Simulation summary

r²SCAN+rVV10 run on clean, distorted cubic TaN(100) surface, surface Ta atom (bonded to H and 5 N; 0.6 Å below the adsorbate-free surface's top heavy atom; one of 4 alike) beside reacted SiH4 (split into SiH2 (on N and Ta) and 2 × H (on Ta)), coverage 0.65 per nm² (remark: the thin slab distorts; the surface is metastable, as it has a lower form; other products may be lower) finished: r(Ta-H) = 1.88 angstrom, shortest Ta–N bond = 2.16 angstrom, longest Ta-N bond distance = 2.31 angstrom